With Stillinger-Weber (force field), we obtain for triclinic Hg<sub>7</sub>ZnSe<sub>2</sub>Te<sub>4</sub>S<sub>2</sub> [P1, No. 1] a volume of 29 Å³ per atom. With HSE, we obtain for orthorhombic Ga<sub>5</sub>NiIr<sub>6</sub>(001) [Immm, No. 71] (t<sub>film</sub> = 19.1 Å) (remark: doubtful) a work function of 5.1 eV. Calculations on a Hf atom occupying an Y lattice site (8-fold site) in orthorhombic TaY<sub>3</sub>O<sub>7</sub> [Cmcm, No. 63] (1-in-12 replacement) with r2SCAN+D3(BJ)-ATM yield a net spin moment of the cell of 1 μB and a largest spin moment on one atom of 0.364 μB. Calculations on a neutral interstitial O atom in monoclinic AlGa<sub>3</sub>In<sub>4</sub>Sb<sub>8</sub> [Cm, No. 8] (32-atom supercell, referenced to the pure elements) with r2SCAN+rVV10 (remark: doubtful: it includes the strain energy of another functional's geometry) yield a formation energy of -2.4 eV. Calculations on rhombohedral SnPbLa<sub>2</sub>O<sub>6</sub> [R3, No. 146] with vdW-DF yield a theoretical band gap of 2.6 eV. Calculations on orthorhombic Fe<sub>2</sub>YAsP [Fmm2, No. 42] with HISS+SOC yield a theoretical band gap of 0.0 eV. With PET-OMat-S (machine-learned potential), we obtain for tetragonal Pd<sub>2</sub>W<sub>3</sub>V [P4mm, No. 99] an elastic Debye temperature of 257.8 K. Calculations on a neutral interstitial H atom in monoclinic ordered HfS<sub>1.5</sub>Se<sub>0.5</sub> [P2<sub>1</sub>/m, No. 11] (24-atom supercell, referenced to the pure elements) with SevenNet-0 (machine-learned potential) (remark: doubtful: it includes the strain energy of another functional's geometry) yield a formation energy of 0.6 eV. Calculations on tetragonal Cu<sub>8</sub>Ge [I4/mmm, No. 139] with GGA-PBEsol yield a theoretical band gap of 0.0 eV. Calculations on tetragonal CrW<sub>2</sub>V<sub>5</sub>(100) [I4/mmm, No. 139] (t<sub>film</sub> = 4.2 Å) with GGA-PBEsol yield a surface energy of 3.1 J/m². Calculations on the (100) surface of TiMnO4 [I-4m2] (3.7 Å film) with r²SCAN yield a surface energy of 0.7 J/m². Calculations on orthorhombic InPt<sub>4</sub>(001) [Imma, No. 74] (t<sub>film</sub> = 20.8 Å) with GGA-PBEsol yield a theoretical band gap of 0.0 eV. Calculations on Zn substituting for Ga (site 1 of 2) in Sr3GaSb3 [P21/c] (1 in 8) with BLYP yield a theoretical widest gap near the Fermi level of 0.388 eV and a theoretical gap between filled and empty levels of 0.000 eV. With HSE, we obtain for tetragonal K<sub>4</sub>H<sub>3</sub>F(100) [I4/mmm, No. 139] (t<sub>film</sub> = 5.5 Å) an ionization potential of 4.4 eV. Calculations on the neutral La vacancy (7-fold site) in hexagonal Sn<sub>3</sub>La<sub>5</sub>Br [P6<sub>3</sub>/mcm, No. 193] (36-atom supercell, referenced to the pure elements) with r2SCAN+rVV10 yield a formation energy of 2.4 eV. Calculations on monoclinic ZnHgMg<sub>2</sub>SeS<sub>3</sub> [Cm, No. 8] with PET-OMat-S (machine-learned potential) yield a transverse speed of sound in a polycrystal of 2.194 km/s and an elastic Debye temperature of 253.7 K. With r2SCAN+SOC, we obtain for PdAg2GaF6 [P-1] a density of states within about 0.2 eV of the Fermi level of 0.476 states/eV per atom. With HSE, we obtain for cubic Rh<sub>2</sub>CoS<sub>4</sub> [Fd-3m, No. 227] a density of states within about 0.4 eV of the Fermi level of 0.497 states/eV per atom. Calculations on monoclinic AgKF<sub>5</sub> [C2/m, No. 12] with r²SCAN yield a formation energy of -1.7 eV per atom. Calculations on a neutral interstitial F atom in monoclinic TiHf<sub>2</sub>GeO<sub>8</sub> [P2/m, No. 10] (24 atoms per supercell) with GGA-PBEsol yield a net spin moment of the cell of 1 μB and a largest spin moment on one atom of 0.304 μB. Calculations on a sheet of BiSb3S2Te4 [Pm] (2 layers) with HSE06+D3 yield a cleavage energy of 0.2 J/m². With r²SCAN, we obtain for monoclinic NbAlO<sub>4</sub> [C2/c, No. 15] a bulk modulus of 229 GPa. With r²SCAN, we obtain for hexagonal GaPtTi(11-20) [P6<sub>3</sub>/mmc, No. 194] (t<sub>film</sub> = 8.7 Å) a surface energy of 1.9 J/m². Calculations on a neutral I vacancy (site 3 of 4) in ZrI4 [C2/c] (40-atom cell) with HISS yield a theoretical widest gap near the Fermi level of 1.468 eV, a theoretical gap between filled and empty levels of 1.242 eV, a net spin moment of the cell of 1 μB and a largest spin moment on one atom of 0.381 μB.